When Sn substituting for In (Sn_In) in InGaN2 in P-4m2, No. 115 (biaxially strained by -0.5% in the ordered crystal's own (001) plane, 1 out of 8) is calculated with r²SCAN+rVV10 (remark: doubtful), the substitution energy is 0.81 eV.
When vanadium substituting for Si (site 1 of 2) in ZrSi5N8 in I-4, No. 82 (1/10 substitution) is calculated with PBE, the substitution energy is 0.97 eV.
We ran rSCAN on Cd substituting for Au (Cd_Au) (2-fold site) in Au2PbP2 in Cmcm, No. 63 (1/12 substitution) (remark: doubtful: it includes the strain energy of another functional's geometry) and found that its substitution energy is 0.53 eV.
We ran MACE-MPA-0+D3(BJ) (machine-learned potential) on In substituting for Hg (In_Hg) in Hg2ZnTe3 in C2, No. 5 (1/8 substitution) and found that its substitution energy is -0.43 eV.
We ran LDA on Cu substituting for Sn (Cu_Sn) in Sn3PbSe4 in Pm-3m, No. 221 (1/12 substitution) (remark: doubtful: it includes the strain energy of another functional's geometry) and found that its substitution energy is 1.74 eV.
We ran PBEsol on Zr substituting for Nb (Zr_Nb) in TaNbAl6 in P4/mmm, No. 123 (1/4 substitution) and found that its substitution energy is -0.15 eV.
When Fe substituting for Co (Fe_Co) (7-fold site) in Co9S8 in I4/mmm, No. 139 (1/18 substitution) is calculated with PBE (remark: doubtful), the substitution energy is 0.11 eV.
We ran PBE+D3(BJ) on Cu substituting for Zn (Cu_Zn) (site 1 of 2) in MgZnO2 in P3m1, No. 156 (1/8 substitution) (remark: doubtful: it includes the strain energy of another functional's geometry) and found that its substitution energy is 2.82 eV.
When Mg substituting for Na in NaHF2 in I4/mcm (1 in 8) is calculated with BLYP+D3, the substitution energy is 1.99 eV.
We ran PET-OMat-S (machine-learned potential) on Ta substituting for Ti (Ta_Ti) (site 1 of 2) in HfZrTi2O8 in Imm2, No. 44 (1/6 substitution) and found that its substitution energy is 0.07 eV.
When Cu substituting for Ir (Cu_Ir) in Mn2IrCoGe2 in P-6m2, No. 187 (1/6 substitution) is calculated with PET-OMat-S (machine-learned potential), the substitution energy is 0.51 eV.
We ran PBE+D3(BJ) on Sb substituting for Mg (Sb_Mg) in antifluorite Mg2Si (1/32 substitution) (remark: doubtful: it includes the strain energy of another functional's geometry) and found that its substitution energy is 1.55 eV.
When a Ti substitutional (Ti_Sc) in hcp Sc (1/36 substitution) is calculated with MACE-MPA-0 (machine-learned potential), the substitution energy is 0.33 eV.
We ran PBE+D3(BJ) on Pb substituting for Bi (Pb_Bi) in NaBiTe2 in R-3m, No. 166 (1/7 substitution) (remark: doubtful: it includes the strain energy of another functional's geometry) and found that its substitution energy is 0.39 eV.
When Ga substituting for Hg (Ga_Hg) in Pt3Hg in Pm-3m, No. 221 (1/8 substitution) is calculated with r2SCAN, the substitution energy is -1.83 eV.
We ran MACE-MPA-0 (machine-learned potential) on Al substituting for Zn in ZnGa2Se4 in I-4 (under +3% of biaxial strain in the (001) plane, 1 in 5) and found that its substitution energy is -0.32 eV.
When Ge substituting for Co (Ge_Co) in NiCo2S4 in I41/amd, No. 141 (1/8 substitution) is calculated with PBEsol, the substitution energy is 0.95 eV.
We ran LDA on C substituting for N (C_N) (site 1 of 5) in YSc3AlN5 in R3m, No. 160 (1/15 substitution) (remark: doubtful: it includes the strain energy of another functional's geometry) and found that its substitution energy is 5.19 eV.
We ran LDA on Zn substituting for Mg (site 3 of 3) in LiMg7 in P-6m2 (under +0.5% of biaxial strain in the (0001) plane, 1 in 21) (remark: doubtful: it includes the strain energy of another functional's geometry) and found that its substitution energy is 0.11 eV.
We ran PET-OMat-S (machine-learned potential) on Si substituting for Ga (Si_Ga) (site 1 of 2) in Ga2AlN3 in P63mc, No. 186 (1/12 substitution) and found that its substitution energy is -0.83 eV.
We ran SevenNet-l3i5 (machine-learned potential) on C substituting for N (C_N) (next to 4 Ge) in SnGe5N8 in R-3m, No. 166 (1/16 substitution) and found that its substitution energy is 1.85 eV.
We ran LDA on In substituting for Cd (In_Cd) in Y2CdS4 in I41/amd, No. 141 (1/4 substitution) and found that its substitution energy is 0.27 eV.
We ran MACE-MPA-0 (machine-learned potential) on N substituting for C (N_C) (next to 1 Si and 3 Ta) in TaSiC2 in P3m1, No. 156 (1/16 substitution) and found that its substitution energy is -1.86 eV.
When B substituting for Si (B_Si) (site 1 of 3) in Ge7Si3 in Cm, No. 8 (1/9 substitution) is calculated with optB88-vdW (remark: doubtful: it includes the strain energy of another functional's geometry), the substitution energy is 0.85 eV.
When Sb substituting for Si (Sb_Si) (site 1 of 3) in GeSi9 in I-4, No. 82 (1/27 substitution) is calculated with SCAN (remark: doubtful: it includes the strain energy of another functional's geometry), the substitution energy is 1.19 eV.
We ran PBE on P substituting for Si (P_Si) in Ge7Si in Amm2, No. 38 (1/4 substitution) (remark: doubtful: it includes the strain energy of another functional's geometry) and found that its substitution energy is 0.34 eV.
When Cd substituting for In (Cd_In) in CuPt-ordered InGaSb2 in R3m, No. 160 (1/7 substitution) is calculated with PBE, the substitution energy is 0.40 eV.
We ran r2SCAN on vanadium substituting for Ge in NaLiGeTeO6 in R3, No. 146 (1/4 substitution) (remark: doubtful: two programs disagree under PBEsol) and found that its substitution energy is -2.25 eV.
When Si substituting for Al (Si_Al) (site 2 of 2) in NbNiAl2 in I-4m2, No. 119 (1/18 substitution) is calculated with PBE (remark: doubtful: it includes the strain energy of another functional's geometry), the substitution energy is -0.16 eV.
We ran PBEsol on Ag substituting for Na (Ag_Na) in NaLiAl2O4 in C2/m, No. 12 (1/4 substitution) and found that its substitution energy is 3.66 eV.
We ran PBEsol on Si substituting for Ga (Si_Ga) (site 1 of 3) in Ga3Al3P2As4 in P3m1, No. 156 (1/9 substitution) (remark: doubtful) and found that its substitution energy is 1.19 eV.
When O substituting for S (O_S) (next to 6 W) in TiWCS in P-6m2, No. 187 (1/8 substitution) is calculated with PBEsol, the substitution energy is -0.78 eV.